Al1 Ga1 Sb2 (space group P4̄m2) by PBE+D3(BJ) → lowest Γ-point phonon frequency excluding acoustic modes (imaginary reported as negative) 54.77 cm-1
Ga5AlN6 (space group P31m) by DFT (r2SCAN) → m_e* 0.20 m0
monoclinic WO3 (space group P21/c) by HSE06@PBE (remark: doubtful: the cell's symmetry or starting geometry may have kept it from a lower structure) → calculated bandgap 2.8 eV [experimental value: band gap 2.8 eV (n-type)]
HfTiC2 (space group R-3m), -2.25% biaxial strain in the (0001) plane, other dimensions held by vdW-DF-cx → N(E) within ~0.2 eV of E_F 0.146 states/eV per atom